compound; case; functional; remark; result
Ru(0001), with a quarter layer of O in hcp hollows (2×2); "C atom (in a molecule with no bond to the surface; bonded to 3 H and Si; C-Si 1.86 Å; one of 2 alike) of intact adsorbed SiMe3(OEt), coverage 0.99 per nm²"; PBEsol ΔSCF on r2SCAN+rVV10 geometries; "its lab check passed, but had no case like this; the hole is probably overscreened in this small cell"; core-level C 1s binding energy (from the Fermi level, calibrated to one measured line) 284.42 eV
α-cristobalite SiO2 (101) with silanol number αOH = 4.9 nm⁻² (single silanols); "C atom (in a molecule with no bond to the surface; bonded to H and 2 C; one of 2 alike) of intact adsorbed Pd(acac)2, adsorption density 0.61 nm⁻²"; HSE06 ΔSCF on r2SCAN+rVV10 geometries; its lab check passed, but had no case like this; core-level C 1s binding energy (from the vacuum level of the adsorbate-free surface, calibrated to one measured line) 290.03 eV
chlorinated α-Al2O3(0001), with 5.1 terminal Cl and 5.1 bridging OH per nm²; "C atom (in C4H10AlO; bonded to 3 H and C; 1.4 Å above the adsorbate-free surface's top heavy atom) of the adsorbed product of the step O-H* + AlMe2(OiPr) → O-AlMe(OiPr)* + CH4, coverage 0.73 per nm²"; HSE06 ΔSCF on r2SCAN+rVV10 geometries; "its lab check passed, but had no case like this; the product may have lower forms"; core-level C 1s binding energy (from the vacuum level of the adsorbate-free surface, calibrated to one measured line) 290.84 eV
W(110), with half a layer of O in threefold hollows (2×1); "C atom (in C2H6Al; bonded to 3 H and Al; one of 2 alike) of the adsorbed product of the step AlMe3 → AlMe2* + Me*, coverage 0.88 per nm²"; r2SCAN ΔSCF on r2SCAN+rVV10 geometries; "its lab check passed, but had no case like this; the product may have lower forms"; core-level C 1s binding energy (from the Fermi level, calibrated to one measured line) 283.20 eV
bare θ-TaN(0001), ending in Ta; "C atom (in C3H7O; bonded to 3 H and C; one of 2 alike) of reacted iPrOH (split into C3H7O (on Ta) and H (on Ta)), adsorption density 1.12 nm⁻²"; PBEsol ΔSCF on r2SCAN+rVV10 geometries; "its lab check passed, but had no case like this; the surface is metastable, as it has a lower form; other products may be lower"; core-level C 1s binding energy (from the Fermi level, calibrated to one measured line) 284.79 eV
β-Si3N4 (0001) surface holding 6.0 F atoms and 6.0 NH species per nm²; "C atom (bonded to 3 H and O; one of 4 alike) of intact adsorbed Hf(OMe)4, adsorption density 0.67 nm⁻²"; r2SCAN ΔSCF on r2SCAN+rVV10 geometries; "its lab check passed, but had no case like this; at best metastable, as a reacted form is lower"; core-level C 1s binding energy (from the vacuum level of the adsorbate-free surface, calibrated to one measured line) 291.29 eV
amorphous HfO2 with 6.7 F atoms/nm²; C atom (bonded to O and 2 C, and to O of the surface) of intact adsorbed hexafluoroacetylacetone (enol), adsorption density 0.84 nm⁻²; HSE06 ΔSCF on r2SCAN+rVV10 geometries; "its lab check passed, but had no case like this; one small patch, and a learned potential made the glass; the surface is metastable, as it has a lower form; a bond of the surface opens"; core-level C 1s binding energy (from the vacuum level of the adsorbate-free surface, calibrated to one measured line) 294.41 eV
adsorbate-free Mo(110); C atom (bonded to 3 H and Al) of intact adsorbed AlHMe2, adsorption density 0.89 nm⁻²; r2SCAN ΔSCF on r2SCAN+rVV10 geometries; "its lab check passed, but had no case like this; partly dissociated, with a bond stretched by over 18%; at best metastable, as a reacted form is lower"; core-level C 1s binding energy (from the Fermi level, calibrated to one measured line) 283.46 eV
adsorbate-free Cu(111); "C atom (bonded to 2 H, N and C; one of 4 alike) of intact adsorbed Hf(NEtMe)4, adsorption density 0.67 nm⁻²"; r2SCAN ΔSCF on r2SCAN+rVV10 geometries; its lab check passed, but had no case like this; core-level C 1s binding energy (from the Fermi level, calibrated to one measured line) 285.58 eV
β-Ga2O3 (010) surface without adsorbates; "C atom (in C4H10Al; bonded to 2 H, C and Al, and to Ga of the surface) of reacted AlEt3 (split into C4H10Al (on Ga and O) and C2H5 (on Ga)), adsorption density 0.73 nm⁻²"; PBEsol ΔSCF on r2SCAN+rVV10 geometries; "its lab check passed, but had no case like this; the surface is metastable, as it has a lower form; other products may be lower"; core-level C 1s binding energy (from the vacuum level of the adsorbate-free surface, calibrated to one measured line) 290.67 eV
bare Ir(111); "C atom (in C7H9Ru; bonded to 3 C and Ru) of the adsorbed product of the step Ru(EtCp)2 → Ru(EtCp)* + EtCp*, coverage 0.98 per nm²"; RPBE ΔSCF on r2SCAN+rVV10 geometries; "its lab check passed, but had no case like this; the product may have lower forms"; core-level C 1s binding energy (from the Fermi level, calibrated to one measured line) 284.45 eV
TiO2(001) (anatase, hydroxylated, terminal OH at 4.7 nm⁻²); C atom (bonded to 3 H and C) of intact adsorbed Si(nPr)(OMe)3, adsorption density 0.78 nm⁻²; PBEsol ΔSCF on r2SCAN+rVV10 geometries; "its lab check passed, but had no case like this; the real surface's full reconstruction is left out"; core-level C 1s binding energy (from the vacuum level of the adsorbate-free surface, calibrated to one measured line) 290.16 eV
bare 4H-SiC(11-20); "surface C atom (bonded to 3 Si, and to Zn of the adsorbate; level with the adsorbate-free surface's top heavy atom; one of 2 alike) beside reacted ZnEt2 (split into C2H5Zn (on C and Si) and C2H5 (on Si)), adsorption density 0.93 nm⁻²"; HSE06 ΔSCF on r2SCAN+rVV10 geometries; "its lab check passed, but had no case like this; other products may be lower"; "core-level C 1s binding energy (from the vacuum level of the adsorbate-free surface, calibrated to one measured line) 287.82 eV; core-level C 1s binding-energy shift (relative to the substrate's own line) -0.07 eV"
bare m-ZrO2(-111) surface; "C atom (bonded to 3 H and N; C-N 1.46 Å) of intact adsorbed Sn(NMe2)4, adsorption density 0.75 nm⁻²"; PBEsol ΔSCF on r2SCAN+rVV10 geometries; its lab check passed, but had no case like this; core-level C 1s binding energy (from the vacuum level of the adsorbate-free surface, calibrated to one measured line) 290.62 eV
Si(111), with one F on each top Si atom; "C atom (in C2H6AlCl; bonded to 3 H and Al; one of 2 alike) of reacted AlMe2Cl (turned into C2H6AlClF (with F from the slab, on Si)), coverage 0.87 per nm²"; HSE06 ΔSCF on r2SCAN+rVV10 geometries; "its lab check passed, but had no case like this; an idealized termination; other products may be lower"; core-level C 1s binding energy (from the vacuum level of the adsorbate-free surface, calibrated to one measured line) 289.15 eV
amorphous InGaZnO4 bearing 6.9 OH groups per square nanometer; "C atom (in C12H29N3Ta; bonded to N and 3 C) of the adsorbed product of the step O-H* + Ta(NtBu)(NEt2)3 → O-Ta(NtBu)(NEt2)2* + HNEt2, adsorption density 0.86 nm⁻²"; HSE06 ΔSCF on r2SCAN+rVV10 geometries; "its lab check passed, but had no case like this; one small patch, and a learned potential made the glass; the surface is metastable, as it has a lower form; the product may have lower forms"; core-level C 1s binding energy (from the vacuum level of the adsorbate-free surface, calibrated to one measured line) 290.41 eV